First-principles data

formula & symmetry & system & method & remark & result \\
\hline
SiBCN (amorphous, 8 at% H, model formula Si28B24N54C8H10) & - & reaction B-N + CH3OH → B-OCH3 + H-N of one molecule with one B-N bond, for a typical B–N bond of 1.43 Å, with 2 N and 1 C neighbors on the attacked B and 2 B and 1 Si on the leaving N, whose other bonds make angles of 107° and 120° with this bond & PBE0-D3(BJ) on r2SCAN+rVV10 geometries & the glass is a bond-switching model; this glass's gap and easiest reactions may be those of defects; the attacked bond doesn't fully break & calculated Γ–Γ gap of the periodic cell in the product configuration 3.83 eV \\
pristine Ru(0001) & - & band of the scissor of CH2 bonded to C and three Ru (one mode per cell) at the reacting site before the step Et* → CH2=CH2* + H* (earlier: Et is adsorbed alone), cell area 1.0 nm² & DFT-PBEsol & such values missed their lab check in r2SCAN+rVV10 & ω_harm 1072 cm-1 \\
LiF(100) & - & reaction Li* + F* + 2 N2H4(g) → Li vacancy + LiF(N2H4)2(g) at a top Li atom (originally bonded to 5 F), 1.18 nm² surface cell & HSE06-D3(BJ)//r2SCAN+rVV10 & not checked against measurements & ΔE_rxn per atom removed (overall reaction) 2.29 eV \\
2-atom In cluster on bare W-terminated WC(0001) & - & minimum-energy configuration found, non-reacted with the surface & r2SCAN+rVV10 & this method missed its lab check & E_b = [n E_adatom/slab − E_cluster/slab − (n − 1) E_slab]/n 0.19 eV; ΔE for detaching one adatom to infinite separation on the surface 0.37 eV; per-atom atomisation energy of the adsorbed cluster into gas-phase atoms, leaving the clean slab 3.20 eV \\
elementary reaction Al(CH3)3* → Al(CH3)2* + CH3* on the Al-terminated (001) surface of θ-phase CuAl2 with iodine preadsorbed at 6.8 atoms/nm² & - & surface cell area 1.46 nm² & harmonic transition-state theory on r2SCAN+rVV10//rev-vdW-DF2 & the same calculation in rev-vdW-DF2 missed its lab check on clean surfaces' barriers; the surface itself rearranges; the layer rearranges into a higher form than its reference, and a lower one may exist; only an estimate, as no saddle converged & lg(k_fwd/s⁻¹) at 200 °C 0.9; lg(k_fwd/s⁻¹) at 300 °C 2.5; lg(k_fwd/s⁻¹) at 400 °C 3.7; log10 of the site-normalized backward rate constant in s⁻¹ at unit coverages, 300 °C 2.8 \\
amorphous In-Zn mixed oxide with a molar In-to-Zn ratio of 2:1 & - & O atom (bonded to 3 In and 1 Zn at 2.10 to 2.20 Å), defect-free, melt-quenched sample 4 & DFT (r2SCAN) & such values missed their lab check; a learned potential made the glass & ¹⁷O quadrupolar coupling constant C_Q 1.67 MHz; asymmetry parameter of the nuclear quadrupole interaction 0.39 \\
α-cristobalite SiO2(101) surface with 4.9 single silanol groups per nm² & - & band of the Hf-N stretch of N bonded to two C and Hf (mixed with the rock of CH3 bonded to N; symmetric N-C stretch of CH3 bonded to N; the higher in wavenumber of 2 such; one mode per cell) at the reacting site before the step O-Hf(C5H5)(NMe2)2* → O-HfH(C5H5)(NMe2)* + MeN=CH2 (earlier: HfCp(NMe2)3 binds at O-H and loses NMe2 as HNMe2), cell area 1.6 nm² & r2SCAN+rVV10 & such values missed their lab check in r2SCAN+rVV10 & ω_harm 546 cm-1; ω_harm (D in place of H) 484 cm-1 \\
Ta & P4_2/mnm & S_i, ground-state configuration, S adjacent to 7 Ta & DFT (r2SCAN) & rough, from a coarse k-mesh & relaxation volume 15.3 Å3 \\
4H-SiC & P6_3mc & nearest-neighbor V_C–Al_Si pair, 4H polytype, charge -2, Cs symmetry, local vibrational mode: the 3rd highest of 3, mostly of atoms other than the defect's Al, in a phonon gap & HSE06 at r2SCAN's lattice & its lab check passed, but had no case like this & harmonic vibrational wavenumber 664 cm-1 \\
Cl at the Σ9 (114)[1-10] symmetric tilt grain boundary in fcc Rh & - & substituting for Rh, 0.82 solute atoms per nm² & LAK + Landauer transport & the same calculation in r2SCAN missed its lab check on pure metals' clean boundaries; may not be converged & change in specific resistance relative to the clean grain boundary 0.058 fΩ m²; specific resistance 0.457 fΩ m²; R̄ 52.2 %; Landauer–Büttiker conductance per unit area 1.142 ×10¹⁵ S/m² \\
clean (10-10)-oriented GaN surface & - & surface Ga atom (bonded to H and 3 N; 0.2 Å above the adsorbate-free surface's top heavy atom) beside reacted SiH4 (split into SiH3 (on N) and H (on Ga)), areal coverage of 1.01 per square nanometer & r2SCAN ΔSCF on r2SCAN+rVV10 geometries & its lab check passed, but had no case like this; its calibration, in a metal, may not carry over; other products may be lower & binding energy E_b of the gallium 2p3/2 level with respect to the vacuum level of the surface without adsorbates (calibrated to one measured line) 1122.02 eV \\
NiSi2 & - & (375) surface, fluorite structure, unreconstructed, terrace ending in a whole Si-Ni-Si layer, vicinal to (111), third lowest-energy edge termination in PBEsol at midway chemical potentials, whose least coordinated atom is Ni with 4 neighbours, with 1 fewer Si atom per period than the crystal and its terraces would have & DFT-PBEsol & not checked against measurements & work function Φ 4.59 eV \\
a-In–Ga–Zn–O with cation ratio In:Ga:Zn = 3:1:2 & - & O atom (bonded to 1 In, 1 Ga and 2 Zn; 3.67 Å from the defect) at interstitial H (charge -1; as a hydroxyl; nearest metals Zn at 2.4 Å, Zn at 2.5 Å, Ga at 2.9 Å, Ga at 3.2 Å and In at 3.3 Å) & HSE06 on r2SCAN geometries & such values missed their lab check; a learned potential made the glass; it may ionize in a larger cell; metals trap two of the electrons, and in HSE06 such forms are almost never as stable as charge +1; includes a lasting rearrangement of the glass; the sign means little, as η is near 1 & ¹⁷O quadrupolar coupling constant C_Q 3.26 MHz \\
S-on-O substitution near the interface between an amorphous Al2O3 overlayer and a MoS2 monolayer & - & 3.6 Å into the amorphous Al2O3 from interface 1, at a site bonded to 3 Al, Fermi level at the VBM of monolayer MoS2, against orthorhombic S8 and O2 molecules & HISS & one site in one model; not converged with the cell's size; not checked against measurements & defect formation energy E_f for q = +1 3.72 eV \\
wurtzite AlN & P63mc & Hf on Al's site next to Ti on Al's site, charge +1, spin 1/2, about Cs symmetry, nucleus: Al with 4 N at 1.87 to 1.90 Å, 3.17 Å from the atom with the most spin, mean of 2 alike & r2SCAN on HSE06 geometries & the isotropic part lacks core polarization & isotropic ²⁷Al HFCC 9.92 MHz; axial part b of the aluminum-27 hyperfine interaction (A∥ = A_iso + 2b) 0.89 MHz \\
TiSi2 & Cmcm & Sn on Ti's site & DFT (r2SCAN) & - & q_Bader(Sn) 0.52 e; local magnetic moment on Sn 0 Bohr magnetons; relaxation volume 17.4 Å3; shortest Sn-Si interatomic distance 2.68 Å; shortest Sn-Ti interatomic distance 3.38 Å \\
In2O3(111) (bixbyite, hydroxylated, bridging OH: 3.4 nm⁻²) & - & surface O atom (bonded to 3 In, and to Si of the adsorbate; 0.3 Å below the adsorbate-free surface's top heavy atom) beside the adsorbed product of the step O-H* + Si2Cl6 → O-Si(SiCl3)Cl2* + HCl (SiCl3 = trichlorosilyl), areal coverage of 0.56 per square nanometer & r2SCAN+rVV10 & the product may have lower forms & shortest O–In bond length 2.23 Å; distance from O to its farthest bonded In neighbor 2.42 Å; oxygen–silicon bond distance to the adsorbate 1.65 Å \\
clean Si(111)-2×2 with adatoms & - & reaction InCl3(g) → InCl2* + Cl* (dissociative adsorption; InCl2 goes to the Si rest atom and Cl to the Si adatom) at an adatom and the nearest rest atom (bare Si and bare Si), 1.54 nm² cell & r2SCAN+rVV10 & - & zero-point energy correction to the reaction energy from the separated reactants to the product 0.05 eV \\
the gas-phase ion-pair formation e⁻ + SiCl3(NMe2) → SiCl3⁻ + NMe2⁺ (rearranged) + e⁻ & - & - & ωB97M-V//ωB97X-D3(BJ) & not checked against measurements & thermochemical threshold at 0 K 6.94 eV \\
vanadium interstitial in amorphous ZrB2 & - & largest-void insertion with ionic relaxation, mean of the per-site values & DFT (r2SCAN) & not checked against measurements; a learned potential made the glass & solution energy with bulk vanadium as the reference state 0.19 eV \\
cation-deficient wurtzite AlN with 2.08% of cation sites vacant to compensate Zr on 6.25% of cation sites & - & ε = +1% (biaxial), (0001) film, Al44Zr3N48 SQS supercell, collective wurtzite-to-wurtzite inversion via the layered-hexagonal geometry & r2SCAN+rVV10 & - & volume per cation site at the transition state 19.19 Å3; transition-state c/a ratio 1.377; calculated E_gap (at the transition state) 2.88 eV \\
amorphous In-Ga oxide (In:Ga = 3:1) & - & In atom (bonded to 6 O at 2.08 to 2.35 Å), defect-free, quenched sample 5 & HSE06 on r2SCAN geometries & such values missed their lab check, which had only other elements; a learned potential made the glass & ¹¹⁵In quadrupolar coupling constant C_Q -178 MHz \\
monoclinic HfO2 & - & nearest-neighbor Sn_Hf–N_O pair, net charge +2, electron spin 1/2, host O site with 3 bonds to Hf averaging 2.08 Å, symmetry close to C1 & DD-PBE0 on HSE06 geometries & - & N↑ − N↓ summed over all Hf atoms 0.01 electrons; N↑ − N↓ summed over all N atoms 0.78 electrons; N↑ − N↓ summed over all O atoms 0.21 electrons; N↑ − N↓ summed over all Sn atoms 0.00 electrons \\
Os2Al3 & I4/mmm & freestanding 1.88-nm-thick (101)-oriented thin film, 31-layer slab, Al-terminated on both sides, outermost Al–Al interlayer spacing 0.59 Å before relaxation, transport along [010] at 300 K, projected onto atomic spheres & DFT (r2SCAN) & magnetic here, unlike the bulk, perhaps spuriously; functionals differ widely on its moments & ballistic conductance projected onto layer 13 from the top (Os), normalised to the total 6.7 %; ballistic conductance projected onto layer 14 from the top (Os), normalised to the total 7.3 %; ballistic conductance projected onto layer 15 from the top (Al), normalised to the total 0.8 %; ballistic conductance projected onto layer 16 from the top (Al), normalised to the total 0.3 % \\
reaction Mo(N(CH3)2)4* + H* → Mo(N(CH3)2)3* + HN(CH3)2* on Si-terminated tetragonal MoSi2(112) & - & - & r2SCAN+rVV10//rev-vdW-DF2 & this method puts whole depositions too far uphill & ΔE_r (each adsorbed species calculated separately) -2.24 eV \\
β-phase Si3N4 (0001) surface functionalized with OH at 6.0 groups/nm² and NH at 6.0 groups/nm² & - & etch step (*N)2Si(OH)2 + H2O(g) + H2O(g) → (*N)Si(OH)3 + *NH + H2O(g) (H2O breaking the Si-N back bond, with a second H2O as the proton's relay; once the site has reacted with 1 H2O; the site also has a dative bond to *NH2), 1.50 nm² surface cell & r2SCAN+rVV10 & this method missed its lab check on barriers; a higher saddle may lie on the way; includes the relief of any strain from the step before; the saddle covers only part of the step; the surface is metastable, as it has a lower form & reaction barrier measured from the adsorbed initial state 1.29 eV; ΔE_TS vs. isolated reactants -0.03 eV; activation energy of the reverse reaction starting from the adsorbed products 0.41 eV \\
first intermediate in the aqueous cleavage of the Si-N bond of SiF3-N(SiH3)2 (a cluster model of silicon nitride) by F⁻ & - & 6 further explicit waters, etchant at 1 mol/L, associative path; at this point: adduct & ωB97M-V/SMD//B3LYP-D4 & - & Si–N(leaving group) Wiberg bond index 0.75; IAO atomic charge at the Si centre 1.98 e; IAO charge on the leaving N -1.33 e \\
Y(OH)2(H2O)-OSi(OH)3 (cluster model of yttrium silicate) undergoing acid hydrolysis of its Y-O bond by H3O⁺ in water & - & extra explicit H2O: 3, etchant: 1 mol/L, reaction type: hydrolysis & r2SCAN-D4/SMD//B3LYP-D4 & this method missed its lab check; the metal has fewer neighbors than in many solids, so may react far more easily than its film; the metal may hold too few waters; ωB97M-V's barriers on metals are below measured ones; forms with a further bridge, which can be much lower, were left out & Gibbs free energy barrier at 25 °C (largest rise from the reactants or any preceding minimum) 45.8 kJ/mol; log10 of the Eyring rate constant per bond (s⁻¹) at 25 °C and 1 M etchant 4.8 \\
vacant O site in amorphous In–Sn oxide (In:Sn = 1:1) & - & mean value over the sites & HSE06 (relaxed in HSE06) & a learned potential made the glass; not checked against measurements & lowest single-hop migration barrier of the vacancy in charge state +2 0.64 eV \\
ordered AlSb0.75As0.25 & P-43m & Ta_Al, atomically ordered alloy & r2SCAN+rVV10 with HSE06 band edges & a charge may not be stable & most positive stable charge state 2 e \\
bare α-Al2O3(1-102) & - & ordered monolayer of the phosphonic acid C10H6F17O3P (R-PO(OH)2 → RPO3H* + H*, R = 1H,1H,2H,2H-perfluorodecyl, H* on a surface anion), 2.74 molecules per nm², 2 per cell & r2SCAN+rVV10 on rev-vdW-DF2 geometries & not checked against measurements; protons moved, so the layer isn't quite the equation's product & energy change per molecule on reaction of the gas with the uncoated surface (negative if energy is released) -5.09 eV \\
wurtzite ZnO & P6_3mc & Ir_Zn, charge +1, spin 1, about Cs symmetry, nucleus: Zn with 4 O at 1.96 to 1.97 Å, 3.43 Å from the atom with the most spin, mean of 2 alike & r2SCAN on HSE06 geometries & the isotropic part lacks core polarization & a_iso(⁶⁷Zn) 3.81 MHz; axial component (A∥ − A_iso)/2 of the ⁶⁷Zn hyperfine tensor 0.49 MHz \\